Computed values

ferroelectric lithium tantalate (R3c), La dopant on a Ta site by r2SCAN -> nearest-neighbour La–O distance, charge state -2 2.24 angstrom, La off-site displacement, q = -2 0.21 angstrom
In-Ga-Zn oxide (amorphous, 1:3:6 metal atomic ratio), Zn atom (bonded to 4 O; 2.39 Å from the defect) at interstitial H (charge +1; as a hydroxyl; nearest metals Zn at 2.4 Å, Ga at 2.5 Å, Zn at 2.6 Å, Zn at 2.8 Å and Zn at 2.9 Å) by r2SCAN (remark: such values missed their lab check; a learned potential made the glass) -> nuclear quadrupole coupling constant C_Q of ⁶⁷Zn 30.1 MHz, EFG asymmetry parameter η 0.32